Simulation summary

ScZn2Ga (Cmcm) by r2SCAN meta-GGA → enthalpy of formation -0.41 eV per atom
Tl2YNpSe4 (P2/m) by r2SCAN+rVV10 → enthalpy of formation -1.49 eV per atom
Y5PTe5 (C2/m) by r2SCAN+rVV10 → enthalpy of formation -1.71 eV per atom
Sc3InO2 (Pmmn) by r2SCAN meta-GGA → enthalpy of formation -2.30 eV per atom
ScZrPt4Si2 (Amm2) by r2SCAN meta-GGA → enthalpy of formation -1.18 eV per atom
Zr4FeCoAs2 (Pm) by r2SCAN meta-GGA → enthalpy of formation -0.75 eV per atom
V4AuSnC2 (P-6m2) by r2SCAN meta-GGA → enthalpy of formation -0.40 eV per atom
Ni4InSe8 (F-43m) by r2SCAN meta-GGA → enthalpy of formation -0.34 eV per atom
Ag5AuSn (C2/c) by r2SCAN meta-GGA → enthalpy of formation 0.05 eV per atom
Ba2AgAs3 (Fmmm) by r2SCAN+rVV10 → enthalpy of formation -0.87 eV per atom
CaY3Sb4 (P2/c) by r2SCAN+rVV10 → enthalpy of formation -1.28 eV per atom
Mg14ZrMn (Amm2) by r2SCAN meta-GGA → enthalpy of formation 0.04 eV per atom
La3Rh2Pt2Ge4 (Immm) by r2SCAN meta-GGA → enthalpy of formation -1.11 eV per atom
Y2Ag3ZnAl4 (P-4m2) by r2SCAN meta-GGA → enthalpy of formation -0.36 eV per atom
LaPtGa2Al4 (P4/mmm) by r2SCAN meta-GGA → enthalpy of formation -0.79 eV per atom
Ba3Ga2NbO9 (P-3m1) by r2SCAN meta-GGA → enthalpy of formation -2.67 eV per atom
Zn2PtBr8 (C2/m) by r2SCAN+rVV10 → enthalpy of formation -0.67 eV per atom
C10H8Br2CdI2N2 (P21/c) by r2SCAN+rVV10 → enthalpy of formation -0.07 eV per atom
V2Br3Cl (C2/m) by r2SCAN+U+rVV10 → enthalpy of formation -1.31 eV per atom
NdBrF2 (R-3m) by r2SCAN+rVV10 → enthalpy of formation -3.76 eV per atom
KPuO4 (C2/c) by r2SCAN+U → enthalpy of formation -2.33 eV per atom
Fe4GeO8 (C2/m) by r2SCAN+U → enthalpy of formation -1.69 eV per atom
Rh2NiGa (P4/mmm) by r2SCAN meta-GGA → enthalpy of formation -0.39 eV per atom
KCeMnWO6 (R3m) by r2SCAN+U → enthalpy of formation -2.60 eV per atom
Er3Cu4Ge4 (Immm) by r2SCAN meta-GGA → enthalpy of formation -0.69 eV per atom
Cs2Ge4O9 (P63/m) by r2SCAN meta-GGA → enthalpy of formation -1.89 eV per atom
Sc2MnIr5B2 (P4/mbm) by r2SCAN meta-GGA → enthalpy of formation -0.86 eV per atom
K2TlScF6 (R-3) by r2SCAN meta-GGA → enthalpy of formation -3.31 eV per atom
CuTaSe3 (Pnma) by r2SCAN meta-GGA → enthalpy of formation -0.72 eV per atom
MgZrNi2 (Fm-3m) by r2SCAN meta-GGA → enthalpy of formation -0.31 eV per atom
Li2Ni2PtO6 (C2/m) by r2SCAN+U → enthalpy of formation -1.29 eV per atom
CsNaMgI4 (P21/m) by r2SCAN+rVV10 → enthalpy of formation -1.43 eV per atom